Computed values

formula; symmetry; system; method; r²SCAN adsorption energy of N2 [eV]; r²SCAN adsorption energy of NH3 [eV]; N2 adsorption energy minus NH3 adsorption energy with the r2SCAN meta-GGA functional [eV]
N2SiSr; P21/c; (100) surface; r2SCAN; -0.16; -0.65; 0.48